Computed values

crystal & system & theory & remark & result \\
\hline
Ta(CO)$_{4}$(ads) → Ta(CO)$_{3}$(ads) + CO(ads) on Al$_{3}$Ta(110) with Al termination & - & optB88-vdW//rev-vdW-DF2 & this method puts whole depositions too far uphill & energy change of the surface reaction, each species adsorbed on its own 0.18 eV \\
fluorosilicate glass (SiOF) with 7% F (modelled as Si36F8O68) & reaction Si-O + H2O → Si-OH + H-O of one molecule with one Si-O bond, mean over 3 typical bonds & r2SCAN on r2SCAN+rVV10 geometries & the same calculation in r2SCAN+rVV10 missed its lab check on reaction energies; the glass is a bond-switching model & energy of the product minus that of the free molecule plus the empty glass 0.50 eV \\
methylated amorphous SiO$_{2}$ as a model for SiOCH, with 2.8 Si–CH$_{3}$ nm⁻² and 1.4 OH nm⁻² & reaction O-H* + SiMe2(nBu)(NMe2) → O-SiMe2(nBu)* + HNMe2 (SiMe2(nBu)(NMe2) = butyl(dimethylamino)dimethylsilane), 1.45 nm² cell & rev-vdW-DF2//r2SCAN+rVV10 & not checked against measurements; one patch of a glass that a learned potential made; the slab may have a lower form & reaction energy to the adsorbed products, relative to the separated reactants -1.45 eV; net reaction energy with reactants and products at infinite separation -1.19 eV; desorption energy E$_{des}$ of the gas-phase product 0.26 eV \\
elementary step CF$_{3}$CHO* + * → CF$_{3}$CO* + H* on Rh(211) & - & rev-vdW-DF2 & not checked against measurements & energy change of the surface reaction, each species adsorbed on its own -0.33 eV \\
elementary step CH$_{3}$NH* + * → CH$_{2}$NH* + H* on Ir(111) & - & optB88-vdW//rev-vdW-DF2 & not checked against measurements & energy change of the surface reaction, each species adsorbed on its own -0.24 eV \\
elementary step Mo(H$_{2}$O)(NH)* → Mo(NH)* + H$_{2}$O* on the Mo/N termination of β-Mo$_{2}$N(001) & - & r2SCAN+rVV10//rev-vdW-DF2 & this method puts whole depositions too far uphill; the program warned about an electronic state & energy change of the surface reaction, each species adsorbed on its own 0.38 eV \\
formation of CH* and an adsorbed nitrogen atom from HCN* on nitrogen/titanium-terminated TiN(100) & - & rev-vdW-DF2 & not checked against measurements & energy change of the surface reaction, each species adsorbed on its own 1.70 eV \\
elementary step CH$_{3}$NH$_{2}$* + * → CH$_{3}$NH* + H* on Mo$_{3}$Si(110) with Si termination & - & rev-vdW-DF2 & not checked against measurements & energy change of the surface reaction, each species adsorbed on its own 0.13 eV \\
ligand-loss step Al(CH$_{3}$CH(CH$_{2}$)CH$_{3}$)3F(ad) → Al(CH$_{3}$CH(CH$_{2}$)CH$_{3}$)2F(ad) + CH$_{3}$CH(CH$_{2}$)CH$_{3}$(ad) on the Al-terminated RuAl(100) slab & - & RPBE//rev-vdW-DF2 & this method puts whole depositions too far uphill & energy change of the surface reaction, each species adsorbed on its own -0.27 eV \\
reaction Ru(cymene)* + O* → Ru(cyclo[C(CH(CH3)2)CHCHC(CH2)CHCH])* + OH* on Ru(0001) & cymene: p-cymene & rev-vdW-DF2 & this method puts whole depositions too far uphill & energy change of the surface reaction, each species adsorbed on its own 0.24 eV \\
elementary step HCO* + * → CO* + H* on CoSi$_{2}$(111) with Si termination & - & optB88-vdW//rev-vdW-DF2 & not checked against measurements & energy change of the surface reaction, each species adsorbed on its own -0.53 eV \\
the reaction Cu(P(CH3)3)(acac)* → Cu(acac)* + P(CH3)3* on Al-terminated θ-CuAl2(001) & acac: acetylacetonate & r2SCAN+rVV10//rev-vdW-DF2 & this method puts whole depositions too far uphill; a bond is so stretched that an adsorbate may be little more than its pieces; the surface itself rearranges & energy change of the surface reaction, each species adsorbed on its own 0.12 eV \\
Ge(110) surface with all other surface sites capped by H & reaction SiH2Cl* + H* → SiH2* + HCl(g) (elimination from an adsorbed fragment; the group's Cl leaves with the other site's H) at two bonded surface atoms (Ge-SiH2Cl and Ge-H), 1.36 nm² cell & rev-vdW-DF2//r2SCAN+rVV10 & not checked against measurements; other bonds change too & overall reaction energy, products separated 1.97 eV; energy change of reaction up to the adsorbed products 1.71 eV; desorption energy E$_{des}$ (gaseous product) 0.25 eV \\
H-terminated Si(110) & reaction SiHSiH3(g) + H* → SiH2(SiH3)* (insertion in a surface bond) at a surface Si atom, 1.25 nm² cell & RPBE//r2SCAN+rVV10 & not checked against measurements; a structure isn't fully relaxed & E$_{rxn}$ (product vs. separated reactants) -2.11 eV \\
Langmuir-Hinshelwood step hfac* + H$_{2}$O* → Hhfac* + OH* on Cu(111) & Hhfac: hexafluoroacetylacetone (enol), hfac: hexafluoroacetylacetonate & RPBE//rev-vdW-DF2 & not checked against measurements & energy change of the surface reaction, each species adsorbed on its own -0.07 eV \\
cyclo[CH$_{2}$CH$_{2}$CH$_{2}$CH$_{2}$CH]* → cyclo[CH$_{2}$CH$_{2}$CH$_{2}$CHCH]* + H* on the Si-terminated (10$\bar{1}$2) surface of NbSi$_{2}$ & - & rev-vdW-DF2 & not checked against measurements & energy change of the surface reaction, each species adsorbed on its own 0.19 eV \\
clean W(110) surface & reaction HfI4 → HfI3* + I* at a full inhibitor layer of butylphosphonic acid (bound by BuPO3H2 → PC4H10O3* + ½ H2; 5.4 per nm²), less one molecule per cell,, 1.48 nm² cell & rev-vdW-DF2//r2SCAN+rVV10 & not checked against measurements; the inhibitors move aside, over an unknown barrier; the reference layer relaxed to a lower form & reaction energy to the adsorbed products, relative to the separated reactants 0.72 eV \\
the reaction SiCl2CH2CHCH2* → SiClCH2CHCH2* + Cl* on Ni/Si-terminated NiSi(111) & - & optB88-vdW//rev-vdW-DF2 & not checked against measurements; the surface itself rearranges & energy change of the surface reaction, each species adsorbed on its own -0.50 eV \\
the reaction Ta((CH3)3CNH)(NH3)* → Ta(NH3)* + (CH3)3CNH* on N-terminated ε-TaN(10-11) & - & RPBE//rev-vdW-DF2 & this method puts whole depositions too far uphill & energy change of the surface reaction, each species adsorbed on its own -0.05 eV \\
NiAl(110) (clean surface) & reaction [C6H6N]* + HfCl4 → Cl* + [C6H6N]HfCl3 at a full inhibitor layer of aniline (bound by aniline → C6H6N* + ½ H2; 4.3 per nm²), 0.92 nm² cell & r2SCAN+rVV10 & not checked against measurements & net reaction energy with reactants and products at infinite separation 0.62 eV \\
bare amorphous Al2O3 & reaction Hf(MeCp)2Me(OMe) → Hf(MeCp)2(OMe)* + Me* (Hf(MeCp)2Me(OMe) = methoxo(methyl)bis(methylcyclopentadienyl)hafnium), 1.11 nm² cell & rev-vdW-DF2//r2SCAN+rVV10 & not checked against measurements; one patch of a glass that a learned potential made & reaction energy to the adsorbed products, relative to the separated reactants -2.57 eV \\
clean Mo(110) surface & reaction MoOCl4 → MoOCl3* + Cl* at a full inhibitor layer of butanal (bound by butanal → C4H7O* + ½ H2; 5.9 per nm²), 1.54 nm² cell & rev-vdW-DF2//r2SCAN+rVV10 & not checked against measurements; the inhibitors move aside, over an unknown barrier & reaction energy to the adsorbed products, relative to the separated reactants -0.71 eV \\
reaction SiH3CH3* → SiH2CH3* + H* on Si-terminated ZrSi2(021) (axes c < a < b) & - & optB88-vdW//rev-vdW-DF2 & not checked against measurements & energy change of the surface reaction, each species adsorbed on its own -1.25 eV \\
amorphous WO$_{3}$, OH coverage 4.1 nm⁻² (native WOx model) & reaction Mo(C6H6)2 → Mo(C6H6)* + C6H6, 1.46 nm² cell & HSE06-D3(BJ)//r2SCAN+rVV10 & not checked against measurements; a structure isn't fully relaxed; its electronic state is in doubt; may be too low, as electrons probably enter the slab's coarsely sampled conduction band; one patch of a glass that a learned potential made & net reaction energy with reactants and products at infinite separation -0.73 eV \\